First-principles data

r²SCAN+rVV10 gives Ti6Nb2MoNi3 (Cmmm) a density of states within about 0.4 eV of the Fermi level of 1.018 states/eV per atom and an energy of mixing from Ti2NbNi and Ti2MoNi in the P4/mmm structure of 10.41 meV/atom.